DFT results

r2SCAN+rVV10 gives a parallel bilayer of CdI2-type PbCl2 midway between AbC AbC and AbC BcA stacking (sites lettered from the bottom, anions in capitals) (remark: not checked against measurements) a stacking energy relative to AbC AbC of 14.06 meV per unit cell and an interlayer separation measured between the facing planes of atoms of 2.921 Å.
HSE06-D3(BJ) on r2SCAN+rVV10 geometries gives HfSSe stacked AbC CaB on a HfSe₂ layer, its Se side down and S side up (Se-Hf-S) (sites lettered from the bottom, anions in capitals, strained to a common lattice) (remark: not checked against measurements; sensitive to the layer spacing, which this method didn't relax) a stacking energy relative to AbC AbC of 134.82 meV per unit cell.
rev-vdW-DF2 gives a bilayer of HfSSe (S-Hf-Se from the bottom) in AbC BcA stacking (sites lettered from the bottom, anions in capitals) (remark: not checked against measurements; sensitive to the choice of valence shells) a stacking energy relative to AbC AbC of 27.57 meV per unit cell and an interlayer separation measured between the facing planes of atoms of 3.142 Å.
r2SCAN+rVV10 predicts that a SnSe₂ monolayer capped by ZrSSe (S-Zr-Se from the bottom), with the cap layer shifted 5/12 of the long in-plane cell diagonal from AbC CaB stacking (sites lettered from the bottom, anions in capitals, strained to a common lattice, AbC AbC is at 1/3) (remark: not checked against measurements) has a stacking energy relative to AbC AbC of 9.56 meV per unit cell, an interlayer separation measured between the facing planes of atoms of 3.148 Å and an electrostatic potential step Δφ across the slab (vacuum above minus below) of -84.2 mV.
HSE06-D3(BJ) on r2SCAN+rVV10 geometries gives PtSSe stacked AbC CaB on a PtSe₂ layer, its S side down and Se side up (S-Pt-Se) (sites lettered from the bottom, anions in capitals, strained to a common lattice) (remark: not checked against measurements; sensitive to the layer spacing, which this method didn't relax) a stacking energy relative to AbC AbC of 234.73 meV per unit cell.
r2SCAN+rVV10 predicts that a bilayer of PtSSe (S-Pt-Se from the bottom) on PtS2 with its upper layer shifted 1/6 of the cell's long diagonal from AbC CaB stacking (sites lettered from the bottom, anions in capitals, strained to a common lattice, AbC AbC is at 1/3) (remark: not checked against measurements) has a stacking energy relative to AbC AbC of 82.36 meV per unit cell, an interlayer separation measured between the facing planes of atoms of 3.367 Å and an electrostatic potential step Δφ across the slab (vacuum above minus below) of 714.4 mV.
HSE06-D3(BJ) on r2SCAN+rVV10 geometries gives parallel bilayer MgBr₂ with AbC BcA stacking (sites lettered from the bottom, anions in capitals) (remark: not checked against measurements; sensitive to the layer spacing, which this method didn't relax) a stacking energy relative to AbC AbC of 2.45 meV per unit cell.
DFT (LDA) predicts that a bilayer of ZrSSe (S-Zr-Se from the bottom) in AbC BcA stacking (sites lettered from the bottom, anions in capitals) (remark: not checked against measurements) has a stacking energy relative to AbC AbC of 44.72 meV per unit cell, an interlayer separation measured between the facing planes of atoms of 2.995 Å, an electrostatic potential step Δφ across the slab (vacuum above minus below) of -175.3 mV, an interlayer C-mode frequency (rigid-layer approximation) of 8.4 1/cm and a rigid-layer LBM frequency of 34.6 1/cm.
rev-vdW-DF2 gives a parallel bilayer of MgI2 in AbC CaB stacking (sites lettered from the bottom, anions in capitals) (remark: not checked against measurements; sensitive to the choice of valence shells) a stacking energy relative to AbC AbC of 69.93 meV per unit cell and an interlayer separation measured between the facing planes of atoms of 4.168 Å.
optB86b-vdW gives CdCl₂ stacked on ZrSe₂ in parallel orientation, AbC CaB registry (sites lettered from the bottom, anions in capitals, strained to a common lattice) (remark: not checked against measurements; sensitive to the choice of valence shells) a stacking energy relative to AbC AbC of 69.29 meV per unit cell and an interlayer separation measured between the facing planes of atoms of 3.625 Å.
r2SCAN+rVV10 predicts that a HfSe₂ monolayer capped by SnSSe (Se-Sn-S from the bottom), with the cap layer shifted 7/12 of the long in-plane cell diagonal from AbC CaB stacking (sites lettered from the bottom, anions in capitals, strained to a common lattice, AbC AbC is at 1/3) (remark: not checked against measurements) has a stacking energy relative to AbC AbC of 17.72 meV per unit cell, an interlayer separation measured between the facing planes of atoms of 3.269 Å and an electrostatic potential step Δφ across the slab (vacuum above minus below) of -342.4 mV.
HSE06-D3(BJ) on r2SCAN+rVV10 geometries gives SnSSe stacked AbC CaB on a ZrS₂ layer, its S side down and Se side up (S-Sn-Se) (sites lettered from the bottom, anions in capitals, strained to a common lattice) (remark: not checked against measurements; sensitive to the layer spacing, which this method didn't relax) a stacking energy relative to AbC AbC of 119.68 meV per unit cell.